Computed values

Formula	Case	Method	Remark	Mean length of the stretching bonds [Å]
(101) surface of α-cristobalite SiO₂ with 4.9 Q³ silanols/nm²	band of the Hf-Cl stretch of Cl bonded to Hf (the higher in wavenumber of 2 such; one mode per cell) at the reacting site after the step Ta-O-H* + HfCl4 → Ta-O-HfCl3* + HCl (earlier: TaCl5 binds at O-H and loses Cl as HCl, then H2O replaces the grafted group's Cl with OH, releasing HCl (four times)), in-plane cell area of 1.6 nm²	rev-vdW-DF2	the product may have lower forms	2.324